a-Ga-Zn-O (cation ratio Ga:Zn = 1:5), Zn atom (neighbours O at 1.90, 1.92 and 2.00 Å; H at 1.69 Å; nearest metal Zn at 2.77 Å; 1.69 Å from the defect) at interstitial H (charge -1; as H on metal; nearest metals Zn at 1.7 Å, Ga at 1.8 Å, Zn at 2.2 Å, Zn at 3.0 Å and Zn at 3.1 Å) by LAK on r2SCAN geometries (remark: such values missed their lab check; a learned potential made the glass; usually not the lowest form at this charge) => C_Q (e²qQ/h) of ⁶⁷Zn 18.3 MHz, EFG tensor asymmetry 0.61
amorphous Ga-Zn oxide (Ga:Zn = 1:2), Zn atom (bonded to 4 O at 1.93 to 2.09 Å), defect-free, quenched sample 5 by r2SCAN with semicore states (remark: such values missed their lab check; a learned potential made the glass) => C_Q (e²qQ/h) of ⁶⁷Zn -23.5 MHz